Computed values

Task: estimate the r²SCAN+rVV10 result for hexagonal manganese tetrathiomolybdate (P-6m2, no. 187).
Answer: computed least direct gap 0.84 eV

Q: What does GW (G₀W₀@r²SCAN) give for SeS2 (P1)?
A: The computed least direct gap is 3.46 eV, the quasiparticle weight at valence top is 0.75, the quasiparticle weight at conduction bottom is 0.78, the computed band gap with spin-orbit coupling is 2.89 eV and the computed least direct gap with spin-orbit coupling is 3.46 eV.

Q: What does HSE06 give for Fr2LiGdCl6 (Fm-3m)?
A: The computed least direct gap is 6.15 eV and the computed band gap with spin-orbit coupling is 5.94 eV.

Q: What does r²SCAN+U+rVV10 give for monoclinic MnAl2I2Cl6 (C2/m, no. 12)?
A: The computed least direct gap is 4.02 eV and the computed band gap with spin-orbit coupling is 3.86 eV.

Q: What does HSE06 give for Cs2RbHfOF5 (I4mm)?
A: The computed least direct gap is 6.10 eV, the computed band gap with spin-orbit coupling is 6.08 eV and the computed least direct gap with spin-orbit coupling is 6.08 eV.

Task: estimate the HSE06 result for tetragonal Cu2MgTiS4 (I-42m, no. 121).
Answer: computed least direct gap 1.95 eV and computed band gap with spin-orbit coupling 1.92 eV

Task: estimate the HSE06 result for rhombohedral CsAg2YBr6 (R3, no. 146).
Answer: computed least direct gap 3.30 eV and computed band gap with spin-orbit coupling 3.16 eV

Q: What does HSE06 give for orthorhombic RbCa2ReN4 (Pmn2_1, no. 31)?
A: The computed least direct gap is 4.01 eV, the computed band gap with spin-orbit coupling is 3.94 eV and the computed least direct gap with spin-orbit coupling is 4.00 eV.

Task: estimate the r²SCAN result for monoclinic NaH3As2O7 (C2/m, no. 12).
Answer: computed least direct gap 4.42 eV

Q: What does HSE06 give for (H3O)Cl·H2O (P21/c)?
A: The computed least direct gap is 6.75 eV and the computed band gap with spin-orbit coupling is 6.74 eV.

Q: What does r²SCAN+rVV10 give for SrCa8As6 (R-3)?
A: The computed least direct gap is 2.01 eV.

Task: estimate the HSE06 result for tetragonal GaOF (P4_12_12, no. 92).
Answer: computed least direct gap 5.07 eV and computed band gap with spin-orbit coupling 5.07 eV

Task: estimate the HSE06 result for trigonal BaSnP2Se8 (P-3, no. 147).
Answer: computed least direct gap 0.84 eV, computed band gap with spin-orbit coupling 0.64 eV and computed least direct gap with spin-orbit coupling 0.73 eV

Q: What does HSE06 give for tetragonal CsLiMnS2 (I-4m2, no. 119)?
A: The computed least direct gap is 3.93 eV.

Task: estimate the HSE06 result for monoclinic Rb2TbBiSe4 (P2/m, no. 10) (remark: 4f levels left out).
Answer: computed least direct gap 2.56 eV

Task: estimate the HSE06 result for monoclinic Li2HPO3·H2O (P2_1/c, no. 14).
Answer: computed least direct gap 7.92 eV and computed band gap with spin-orbit coupling 7.92 eV

Q: What does HSE06 give for K2Na2P4O12·2H2O (P-1)?
A: The computed least direct gap is 7.38 eV and the computed band gap with spin-orbit coupling is 7.33 eV.

Task: estimate the HSE06 result for cubic magnesium hexafluorozirconate (Fm-3m, no. 225).
Answer: computed least direct gap 9.15 eV and computed band gap with spin-orbit coupling 9.11 eV

Task: estimate the r²SCAN+rVV10 result for tetragonal CsK3S2 (P-4m2, no. 115).
Answer: computed least direct gap 2.47 eV

Q: What does r²SCAN+rVV10 give for P4S3I2 (P-1)?
A: The computed least direct gap is 2.26 eV and the computed band gap with spin-orbit coupling is 2.20 eV.

Q: What does r²SCAN+rVV10 give for monoclinic Bi3Te4O10Cl5 (C2/m, no. 12)?
A: The computed least direct gap is 3.06 eV and the computed band gap with spin-orbit coupling is 2.69 eV.

Task: estimate the HSE06 result for orthorhombic RuOBrCl (Imm2, no. 44).
Answer: computed least direct gap 1.98 eV

Q: What does HSE06 give for monoclinic Rb2La2USe6 (C2/m, no. 12)?
A: The computed least direct gap is 2.69 eV.

Q: What does r²SCAN+rVV10 give for Au2TlP (I-42d)?
A: The computed least direct gap is 0.78 eV and the computed band gap with spin-orbit coupling is 0.17 eV.

Task: estimate the HSE06 result for trigonal CdFe2I2Br6 (P-3, no. 147).
Answer: computed least direct gap 2.00 eV and computed band gap with spin-orbit coupling 1.93 eV

Q: What does HSE06 give for ZnCr2(PO4)2 (C2/c)?
A: The computed least direct gap is 3.54 eV.

Task: estimate the HSE06 result for monoclinic C2H3CuN4S (P2_1/c, no. 14).
Answer: computed least direct gap 3.56 eV and computed band gap with spin-orbit coupling 3.51 eV

Q: What does GW (G₀W₀@r²SCAN) give for trigonal Ca2(CN2)F2 (P-3m1, no. 164)?
A: The computed least direct gap is 6.76 eV, the quasiparticle weight at valence top is 0.81 and the quasiparticle weight at conduction bottom is 0.87.

Task: estimate the HSE06 result for rhombohedral KIn2NpCl6 (R3, no. 146).
Answer: computed least direct gap 3.60 eV

Task: estimate the HSE06 result for triclinic C15H15BrN2O3 (P-1, no. 2).
Answer: computed least direct gap 3.99 eV and computed band gap with spin-orbit coupling 3.91 eV

Q: What does HSE06 give for monoclinic Ag2P7 (C2/m, no. 12)?
A: The computed least direct gap is 1.61 eV and the computed band gap with spin-orbit coupling is 1.58 eV.

Q: What does HSE06 give for monoclinic CuCrHfS4 (P2, no. 3)?
A: The computed least direct gap is 1.77 eV and the computed band gap with spin-orbit coupling is 1.57 eV.